DFT results

At the PET-OMAD-S (machine-learned potential) level, monoclinic SiGe5N8 (space group Pm) (+1.6% strain applied along the [010] axis) shows an E_strain of 3.580 meV/atom and a longitudinal stress in uniaxial tension (+) or compression (−) of 5.886 GPa.
At the PBE+D3(BJ) level, rhombohedral Bi2SSeTe (space group R3m) (+1% (0001) biaxial strain, out-of-plane dimension fixed) shows an E_strain of 1.882 meV/atom and a ⟨σ_∥⟩ (tension positive) of 1.056 GPa.
According to GGA-PBEsol, cubic BaB6 (space group Pm-3m) (+3% (111) biaxial strain, out-of-plane dimension fixed) has an E_strain of 21.33 meV/atom and a ⟨σ_∥⟩ (tension positive) of 9.857 GPa.
According to GFN1-xTB (tight binding), Ge5Si (space group Imm2) (+0.75% biaxial strain in the (001) plane) has an E_strain of 0.894 meV/atom and a ⟨σ_∥⟩ (tension positive) of 0.793 GPa.
At the optB88-vdW level, lanarkite-type MoPb2O5 (+2% strain applied along the [100] axis) shows an E_strain of 0.788 meV/atom and a longitudinal stress in uniaxial tension (+) or compression (−) of 0.941 GPa.
At the PW91 level, an isolated sheet of PdPtSe2S2 (uniaxial strain of +1% parallel to the shortest primitive vector) shows an E_strain of 0.852 meV/atom and a uniaxial membrane stress (negative in compression) of 0.492 N/m.
According to PET-OMAD-S (machine-learned potential), In2BSb3 (space group P-3m1) (+2% biaxial strain in the (11-20) plane) has an E_strain of 4.228 meV/atom and a ⟨σ_∥⟩ (tension positive) of 1.433 GPa.
At the MACE-MPA-0+D3(BJ) (machine-learned potential) level, rhombohedral NbBiLi2O6 (space group R3) (under biaxial strain of +1% in the (10-10) plane) shows an E_strain of 1.521 meV/atom and a ⟨σ_∥⟩ (tension positive) of 2.127 GPa.
At the PET-OMat-S (machine-learned potential) level, orthorhombic PdFe2MnB2 (space group Cmm2) (under biaxial strain of +1% in the (100) plane) shows an E_strain of 1.923 meV/atom and a ⟨σ_∥⟩ (tension positive) of 3.081 GPa.
According to Stillinger-Weber (force field), Zn5S3Te2 (space group R3m) (-3% uniaxial strain along [11-20]) has an E_strain of 8.917 meV/atom and a longitudinal stress in uniaxial tension (+) or compression (−) of -4.088 GPa.
At the AM05 level, rhombohedral CdPbSeTe (space group R3m) (+1.6% strain applied along the [0001] axis) shows an E_strain of 0.965 meV/atom and a longitudinal stress in uniaxial tension (+) or compression (−) of 0.727 GPa.
At the PET-OMAD-S (machine-learned potential) level, monoclinic Cd3SeTe2 (space group C2) (under biaxial strain of -1.5% in the (001) plane) shows an E_strain of 2.338 meV/atom and a ⟨σ_∥⟩ (tension positive) of -0.869 GPa.